First-principles data

We ran r²SCAN on MgZr4N5 (I4/m, No. 87) and found that its r.m.s. amplitude of thermal vibration of Mg along the c-axis at T = 298 K is 0.069 angstrom, its square root of the mean-square displacement (MSD) of Mg along an axis normal to c at 298 K is 0.067 angstrom, its r.m.s. amplitude of thermal vibration of Zr along the c-axis at T = 298 K is 0.052 angstrom, its square root of the mean-square displacement (MSD) of Zr along an axis normal to c at 298 K is 0.052 angstrom, its r.m.s. amplitude of thermal vibration of N along the c-axis at T = 298 K is 0.061 angstrom and its square root of the mean-square displacement (MSD) of N along an axis normal to c at 298 K is 0.061 angstrom.

We ran r2SCAN+rVV10 on ZnIn2Te2Se2 (P1, No. 1) and found that its u_rms(Zn) along a at 298 K is 0.129 angstrom, its Zn rms displacement from equilibrium along b, ⟨u_b²⟩^(1/2), at 298 K is 0.128 angstrom, its r.m.s. amplitude of thermal vibration of Zn along the c-axis at T = 298 K is 0.126 angstrom, its u_rms(In) along a at 298 K is 0.124 angstrom, its In rms displacement from equilibrium along b, ⟨u_b²⟩^(1/2), at 298 K is 0.123 angstrom and its r.m.s. amplitude of thermal vibration of In along the c-axis at T = 298 K is 0.118 angstrom.

When ZrGe2O6 (P-31m, No. 162) is calculated with r²SCAN, the r.m.s. amplitude of thermal vibration of Zr along the c-axis at T = 298 K is 0.051 angstrom, the square root of the mean-square displacement (MSD) of Zr along an axis normal to c at 298 K is 0.060 angstrom, the r.m.s. amplitude of thermal vibration of Ge along the c-axis at T = 298 K is 0.060 angstrom, the square root of the mean-square displacement (MSD) of Ge along an axis normal to c at 298 K is 0.050 angstrom, the r.m.s. amplitude of thermal vibration of O along the c-axis at T = 298 K is 0.067 angstrom and the square root of the mean-square displacement (MSD) of O along an axis normal to c at 298 K is 0.064 angstrom.

When ordered Ba0.5Ca0.5O (Pnma, No. 62) is calculated with r²SCAN, the u_rms(Ba) along a at 298 K is 0.086 angstrom, the Ba rms displacement from equilibrium along b, ⟨u_b²⟩^(1/2), at 298 K is 0.090 angstrom, the r.m.s. amplitude of thermal vibration of Ba along the c-axis at T = 298 K is 0.088 angstrom, the u_rms(Ca) along a at 298 K is 0.079 angstrom, the Ca rms displacement from equilibrium along b, ⟨u_b²⟩^(1/2), at 298 K is 0.083 angstrom and the r.m.s. amplitude of thermal vibration of Ca along the c-axis at T = 298 K is 0.077 angstrom.

We ran r²SCAN on CaNbSbO6 (P-31c, No. 163) and found that its r.m.s. amplitude of thermal vibration of O along the c-axis at T = 298 K is 0.091 angstrom and its square root of the mean-square displacement (MSD) of O along an axis normal to c at 298 K is 0.087 angstrom.

When La2Al2GeS8 (Cmc21) is calculated with r²SCAN, the u_rms(Ge) along a at 298 K is 0.083 angstrom, the Ge rms displacement from equilibrium along b, ⟨u_b²⟩^(1/2), at 298 K is 0.086 angstrom, the r.m.s. amplitude of thermal vibration of Ge along the c-axis at T = 298 K is 0.104 angstrom, the u_rms(S) along a at 298 K is 0.095 angstrom, the S rms displacement from equilibrium along b, ⟨u_b²⟩^(1/2), at 298 K is 0.102 angstrom and the r.m.s. amplitude of thermal vibration of S along the c-axis at T = 298 K is 0.111 angstrom.

We ran r²SCAN on La2SiO4(CN2) (P21/c) and found that its u_rms(C) along a at 298 K is 0.081 angstrom, its C rms displacement from equilibrium along b, ⟨u_b²⟩^(1/2), at 298 K is 0.082 angstrom, its r.m.s. amplitude of thermal vibration of C along the c-axis at T = 298 K is 0.095 angstrom, its u_rms(O) along a at 298 K is 0.100 angstrom, its O rms displacement from equilibrium along b, ⟨u_b²⟩^(1/2), at 298 K is 0.101 angstrom and its r.m.s. amplitude of thermal vibration of O along the c-axis at T = 298 K is 0.098 angstrom.

We ran r²SCAN on Cu2FeGeS4 (I-42m, No. 121) and found that its r.m.s. amplitude of thermal vibration of Cu along the c-axis at T = 298 K is 0.118 angstrom, its square root of the mean-square displacement (MSD) of Cu along an axis normal to c at 298 K is 0.117 angstrom, its r.m.s. amplitude of thermal vibration of Fe along the c-axis at T = 298 K is 0.106 angstrom, its square root of the mean-square displacement (MSD) of Fe along an axis normal to c at 298 K is 0.095 angstrom, its r.m.s. amplitude of thermal vibration of Ge along the c-axis at T = 298 K is 0.087 angstrom and its square root of the mean-square displacement (MSD) of Ge along an axis normal to c at 298 K is 0.086 angstrom.

When CaCo2Ga3 (Cmcm) is calculated with r²SCAN, the u_rms(Ca) along a at 298 K is 0.107 angstrom, the Ca rms displacement from equilibrium along b, ⟨u_b²⟩^(1/2), at 298 K is 0.123 angstrom, the r.m.s. amplitude of thermal vibration of Ca along the c-axis at T = 298 K is 0.098 angstrom, the u_rms(Co) along a at 298 K is 0.084 angstrom, the Co rms displacement from equilibrium along b, ⟨u_b²⟩^(1/2), at 298 K is 0.073 angstrom and the r.m.s. amplitude of thermal vibration of Co along the c-axis at T = 298 K is 0.073 angstrom.

We ran r²SCAN on Sc3CoC4 (Immm, No. 71) and found that its u_rms(C) along a at 298 K is 0.069 angstrom, its C rms displacement from equilibrium along b, ⟨u_b²⟩^(1/2), at 298 K is 0.060 angstrom and its r.m.s. amplitude of thermal vibration of C along the c-axis at T = 298 K is 0.063 angstrom.

When grumiplucite (Bi2HgS4) is calculated with r2SCAN+rVV10, the u_rms(S) along a at 298 K is 0.111 angstrom, the S rms displacement from equilibrium along b, ⟨u_b²⟩^(1/2), at 298 K is 0.108 angstrom and the r.m.s. amplitude of thermal vibration of S along the c-axis at T = 298 K is 0.114 angstrom.

When Cs2WS4 (Pnma, No. 62) is calculated with r2SCAN+rVV10, the u_rms(S) along a at 298 K is 0.162 angstrom, the S rms displacement from equilibrium along b, ⟨u_b²⟩^(1/2), at 298 K is 0.164 angstrom and the r.m.s. amplitude of thermal vibration of S along the c-axis at T = 298 K is 0.175 angstrom.

When Al2CTe (I-42d, No. 122) is calculated with r²SCAN, the r.m.s. amplitude of thermal vibration of Al along the c-axis at T = 298 K is 0.079 angstrom, the square root of the mean-square displacement (MSD) of Al along an axis normal to c at 298 K is 0.078 angstrom, the r.m.s. amplitude of thermal vibration of C along the c-axis at T = 298 K is 0.072 angstrom, the square root of the mean-square displacement (MSD) of C along an axis normal to c at 298 K is 0.075 angstrom, the r.m.s. amplitude of thermal vibration of Te along the c-axis at T = 298 K is 0.079 angstrom and the square root of the mean-square displacement (MSD) of Te along an axis normal to c at 298 K is 0.072 angstrom.

We ran r²SCAN on HgZnS2 (I-42d) and found that its r.m.s. amplitude of thermal vibration of Hg along the c-axis at T = 298 K is 0.166 angstrom, its square root of the mean-square displacement (MSD) of Hg along an axis normal to c at 298 K is 0.149 angstrom, its r.m.s. amplitude of thermal vibration of Zn along the c-axis at T = 298 K is 0.114 angstrom, its square root of the mean-square displacement (MSD) of Zn along an axis normal to c at 298 K is 0.115 angstrom, its r.m.s. amplitude of thermal vibration of S along the c-axis at T = 298 K is 0.109 angstrom and its square root of the mean-square displacement (MSD) of S along an axis normal to c at 298 K is 0.107 angstrom.

When Mg3BiSb (P21/m, No. 11) is calculated with r2SCAN+rVV10, the u_rms(Mg) along a at 298 K is 0.147 angstrom, the Mg rms displacement from equilibrium along b, ⟨u_b²⟩^(1/2), at 298 K is 0.132 angstrom, the r.m.s. amplitude of thermal vibration of Mg along the c-axis at T = 298 K is 0.131 angstrom, the u_rms(Bi) along a at 298 K is 0.131 angstrom, the Bi rms displacement from equilibrium along b, ⟨u_b²⟩^(1/2), at 298 K is 0.153 angstrom and the r.m.s. amplitude of thermal vibration of Bi along the c-axis at T = 298 K is 0.119 angstrom.

When InSbS4 (Imma, No. 74) is calculated with r²SCAN, the u_rms(S) along a at 298 K is 0.099 angstrom, the S rms displacement from equilibrium along b, ⟨u_b²⟩^(1/2), at 298 K is 0.105 angstrom and the r.m.s. amplitude of thermal vibration of S along the c-axis at T = 298 K is 0.102 angstrom.